Task: estimate the RPBE//rev-vdW-DF2 result for the reaction cyclo[C(CHCH2)CHCHCHCHCH]* + O* → cyclo[C(CHCH)CHCHCHCHCH]* + OH* on Ru(10-11) (remark: not checked against measurements).
Answer: Δ_rE for separately adsorbed species 0.44 eV

Q: What does r2SCAN+rVV10//rev-vdW-DF2 give for the reaction AlH2* → AlH* + H* on Mo(110) (remark: this method puts whole depositions too far uphill)?
A: The Δ_rE for separately adsorbed species is -0.23 eV.

Task: estimate the r2SCAN+rVV10 result for the reaction O-H* + HfCp(NMe2)3 → O-Hf(C5H5)(NMe2)2* + HNMe2 (HfCp(NMe2)3 = (cyclopentadienyl)tris(dimethylamido)hafnium) at a full inhibitor layer of trimethoxy(propyl)silane (bound by Si(nPr)(OMe)3 + H* → SiC5H13O2* + CH4O; 2.8 per nm²) on amorphous SiO2 with 4.1 OH per nm² (1.45 nm² cell) (remark: not checked against measurements; one patch of a glass that a learned potential made; the slab has a lower form).
Answer: overall reaction energy, separated reactants to separated products 1.11 eV

Q: What does RPBE//rev-vdW-DF2 give for the reaction CN* → C* + N* on Ir(111) precovered with 7.8 CH per nm² (1.03 nm² cell) (remark: not checked against measurements)?
A: The Δ_rE for separately adsorbed species is 1.47 eV.

Task: estimate the rev-vdW-DF2 result for the reaction B2* → 2 B* on Rh(211) (remark: not checked against measurements).
Answer: Δ_rE for separately adsorbed species -1.17 eV